{"compound": "monoclinic PtSe₂Te₂Ti", "space_group": "No. 6", "system": "2D sheet, 1 layer", "method": "r2SCAN+D3(BJ)", "calculated electronic band gap [eV]": 0.0}